Formula & System & Method & Remark & Result \\
\hline
silanol-terminated SiO2 (α-cristobalite, (101) face) with 4.9 single ≡Si–OH sites per nm² & C atom (in CH4Al; bonded to 3 H and Al) of the adsorbed product of the step O-AlMe(OiPr)* → O-AlHMe* + Me2C=O (earlier: AlMe2(OiPr) monomer binds at O-H and loses Me as CH4), adsorbed at an areal density of 0.61/nm² & HSE06 ΔSCF on r2SCAN+rVV10 geometries & its lab check passed, but had no case like this; the product may have lower forms & C 1s core ionization energy (relative to the vacuum level of the surface with no adsorbate, calibrated using one experimental peak) 288.97 eV \\
monoclinic HfO2(-111) fluorinated to 18.3 F atoms/nm² & C atom (bonded to 3 H and C) of intact adsorbed BuSH, adsorbed at an areal density of 0.76/nm² & PBEsol ΔSCF on r2SCAN+rVV10 geometries & its lab check passed, but had no case like this; the surface is metastable, as it has a lower form; a bond of the surface opens & C 1s core ionization energy (relative to the vacuum level of the surface with no adsorbate, calibrated using one experimental peak) 290.31 eV \\
H-covered Ru(0001) (θ = 1 ML, fcc sites) & C atom (in C8H23N2Si; bonded to 2 H, N and C; C-N 1.50 Å, C-C 1.51 Å; one of 2 alike) of reacted SiH2(NEt2)2 (turned into C8H23N2Si (with H from the slab, on Ru)), adsorbed at an areal density of 0.63/nm² & RPBE ΔSCF on r2SCAN+rVV10 geometries & its lab check passed, but had no case like this; other products may be lower & C 1s BE (vs. EF, one-point calibration to experiment) 286.60 eV \\
bare β-Ga2O3(010) & C atom (bonded to 3 H and C; one of 2 alike) of intact adsorbed iPrOH, coverage 0.73 per nm² & HSE06 ΔSCF on r2SCAN+rVV10 geometries & its lab check passed, but had no case like this; the surface is metastable, as it has a lower form & C 1s core ionization energy (relative to the vacuum level of the surface with no adsorbate, calibrated using one experimental peak) 290.77 eV \\
amorphous Al2O3 with 7.2 OH groups/nm² & C atom (in C8H25N4Zr; bonded to 3 H and N; one of 8 alike) of reacted Zr(NMe2)4 (turned into C8H25N4Zr (with H from the slab, on O)), adsorbed at an areal density of 0.45/nm² & PBEsol ΔSCF on r2SCAN+rVV10 geometries & its lab check passed, but had no case like this; one small patch, and a learned potential made the glass; the surface is metastable, as it has a lower form; other products may be lower & C 1s core ionization energy (relative to the vacuum level of the surface with no adsorbate, calibrated using one experimental peak) 290.31 eV \\
Si0.5Ge0.5(100)-(2×1) slab whose dimer atoms each carry one Cl & C atom (in C2H5; bonded to 2 H and C, and to Si of the surface) of reacted AlEt3 (split into C4H10AlCl (with Cl from the slab, with no bond to the surface) and C2H5 (on Si)), adsorbed at an areal density of 0.82/nm² & HSE06 ΔSCF on r2SCAN+rVV10 geometries & its lab check passed, but had no case like this; one random arrangement of the alloy; other products may be lower & C 1s core ionization energy (relative to the vacuum level of the surface with no adsorbate, calibrated using one experimental peak) 289.35 eV \\
OH-terminated m-ZrO2(-111) (4.5 bridging OH nm⁻²) & C atom (bonded to 3 H and C) of intact adsorbed MeCHO, adsorbed at an areal density of 0.75/nm² & HSE06 ΔSCF on r2SCAN+rVV10 geometries & its lab check passed, but had no case like this; a bond of the surface opens & C 1s core ionization energy (relative to the vacuum level of the surface with no adsorbate, calibrated using one experimental peak) 289.93 eV \\